First-principles data

* LaB3O6(21-30) slab [P6_3]: r2SCAN surface energy 0.45 J/m²
* Ti4SiN3(01-15) slab [R-3m]: r2SCAN surface energy 1.91 J/m²
* BeIn4Se7(001) slab [C2]: r2SCAN surface energy 0.47 J/m²
* LiLaPt2O4(100) slab [P4_2/mmc]: r2SCAN (remark: may be polar) surface energy 2.22 J/m²
* Li3MgGeP3(001) slab [Cc]: r2SCAN (remark: may be polar) surface energy 0.77 J/m²
* TlAlGeSiO6(112) slab [I4_1/a]: r2SCAN surface energy 1.21 J/m²
* NaCaPbInSe4(112) slab [C2/c]: r2SCAN surface energy 0.36 J/m²
* wurtzite-derived ZnSiN2(120) slab: r2SCAN surface energy 2.22 J/m²
* Pt2Ga3 [P-3m1], (10-10) surface: r2SCAN surface energy 1.09 J/m²
* BaPdS(211) slab [P2_13]: PBEsol surface energy 0.62 J/m²
* 4H-Ge(10-11) slab: r2SCAN surface energy 1.16 J/m²; vs expt.: Ge (Fd-3m): surface energy = 1.06 J/m² ({111} implied)
* HfSn2S4(100) slab [Pnma]: r2SCAN+rVV10 surface energy 0.38 J/m²
* Bi3Ti3O11 [Pn-3], (111) surface: r2SCAN surface energy 0.85 J/m²
* Nb2B [P42/mnm], (310) surface: r2SCAN surface energy 2.41 J/m²
* LiBe2BO4 [Pc], (230) surface: r2SCAN (remark: may be polar) surface energy 1.38 J/m²
* ordered CdIn3SnAs0.5P4.5(011) slab [C2]: r2SCAN+rVV10 (remark: may be polar) surface energy 0.93 J/m²
* Ni11O12 [P-3m1], (0001) surface: r2SCAN surface energy 1.69 J/m²
* Na2InHf2N4F [R-3m], (10-17) surface: r2SCAN surface energy 1.26 J/m²
* LiGe2Br5(510) slab [Cm]: r2SCAN+rVV10 surface energy 0.19 J/m²
* ReOsAl [I4mm], (105) surface: r2SCAN surface energy 2.68 J/m²
* Ti4TaN5(10-10) slab [P6_3/mmc]: r2SCAN surface energy 2.63 J/m²
* HfNb2Sn(211) slab [P4_2/mmc]: PBEsol surface energy 1.87 J/m²
* ordered Cd0.5Zn0.5Sb0.5As0.5(111) slab [P2_1/c]: r2SCAN surface energy 0.43 J/m²
* GeIr2S3 [P21], (10-1) surface: r2SCAN+rVV10 surface energy 1.40 J/m²